formula; symmetry; method; remark; energy of mixing from Sr3ZnTa2O9 and Sr3ZnNb2O9 in the P-3m1 structure [meV/atom]
NbTaZnSr₃O₉; P3m1, no. 156; DFT-r2SCAN; doubtful: the cell and its end members may not have kept one structure; -0.274